Simulation summary

InGaO3 in R32, -1% biaxial strain in the (11-20) plane
functional: PET-OMAD-S (machine-learned potential)
E_strained − E_unstrained: 1.875 meV atom⁻¹
mean biaxial stress (tension positive): -2.760 GPa